Formula, Space group, Case, Method, Remark, Result, experiment
Ca5Si2N6, C2/c, -, r2SCAN, -, crystallographic density D_x 3.07 g/cm³; signed distance to the hull of all other phases (positive above) -31 meV/atom; E_coh 5.08 eV atom⁻¹, -
Bi2MgMnO6, R3, -, r2SCAN, -, mean atomic volume 11.9 Å³/atom, -
RuPt7, Fm-3m, -, LDA, -, computed E_g 0.00 eV, -
Li4Cu3Mn3Sn2O16, Cm, -, r2SCAN+U, -, crystallographic density D_x 5.18 g/cm³; signed distance to the hull of all other phases (positive above) 49 meV/atom, -
Ba3ZnO4, Pnma, -, derived from a search for surface states (r2SCAN), may differ on a face or cut of like energy, surface band gap as a percentage of the bulk gap at the semi-local level 58 %, -
Ag2Ta4O11, R-3c, -, HSE06, -, mean atomic volume 12.1 Å³/atom, -
Ag2CuSbS4, I-4, -, HSE06, -, computed E_g 0.86 eV, -
SnW7Si16O48, C2, -, r2SCAN+U, the magnetic order is undecided, magnetic moment per atom 0.19 μB/atom, -
stannite CuZn2GaSe4, -, -, HSE06, -, computed E_g^dir 1.80 eV; computed SOC-corrected band gap 1.72 eV, -
AgHC2O2, P21/c, -, r2SCAN+rVV10, -, bulk modulus B_0 38 GPa, -
α-Ta2C(01-11) surface, P-3m1, -, r2SCAN, -, ΔE_H* (r2SCAN) -1.47 eV, -
InAlP2, P-4m2, start: r²SCAN, GW (G0W0@r2SCAN), -, computed E_g 2.46 eV, "Al0.5In0.5P (alloy, F-43m): smallest direct gap 2.61 eV (film, 6e+17 carriers per cm³, p-type cladding layer in laser structure, photoreflectance)"
TiMn3, Cm, -, r2SCAN, -, magnetic moment per atom 0.00 μB/atom, -
OsIn31P32, P-43m, -, r2SCANh, -, magnetic moment per atom 0.00 μB/atom, -
marcasite-type NiSe2(010) surface, Pnnm, -, r2SCAN, "on (010), next to Ni", r2SCAN CH4* dissociation barrier 1.83 eV; energy barrier for dissociating gaseous CH4 on the surface (r²SCAN) 1.746 eV; transition-state energy E_TS for dissociative adsorption of CH4 (r²SCAN) 1.75 eV, -
MgV2O5, Cmcm, -, r2SCANh, -, max. atomic moment 0.70 Bohr magnetons; saturation magnetic polarisation J_s 0.00 T; magnetic energy difference ΔE = E_other − E_FM (lowest-energy other order) -5 meV per magnetic atom, -
CaCoOTe, P63mc, -, r2SCAN+U, -, max. atomic moment 2.24 Bohr magnetons; saturation magnetic polarisation J_s 0.00 T; magnetic energy difference ΔE = E_other − E_FM (lowest-energy other order) -52 meV per magnetic atom, -
BiIn2Te3, Immm, Be interstitial (Be_i), r2SCAN+rVV10, -, single-atom beryllium binding energy in the host -0.99 eV; partial atomic volume of a single added Be atom 30.3 Å^3; M_tot(host cell + one Be atom) − M_tot(host cell) 0.00 Bohr magnetons, -
InAlSb2, P-4m2, -, r2SCAN, -, electronic part of the relative permittivity at the r²SCAN level 11.98, -
MgScAlO4, P2/m, -, HSE06, -, magnetic moment per atom 0.00 μB/atom, -
Mg7Ta16VO48(101) surface, Fmmm, -, r2SCAN, -, surface energy per unit area 1.82 J/m^2, -
TlAgTi4(PO4)6, R-3, -, r2SCAN, -, electronic part of the relative permittivity at the r²SCAN level 3.84, -
ZrMo2O8, P-3m1, -, r2SCAN, -, crystallographic density D_x 3.71 g/cm³; signed distance to the hull of all other phases (positive above) 6 meV/atom; E_coh 6.14 eV atom⁻¹, "ZrMo2O8 (monoclinic, C2/c): density 4.771 g/cm³ (powder, X-ray density, X-ray diffraction)"
BaTe2F10, C2/c, -, an optimally tuned hybrid (PBE-based), -, tuned fraction of short-range exact exchange 45.5 %; second central moment of the Wannier function used in the tuning procedure 4.46 Å², -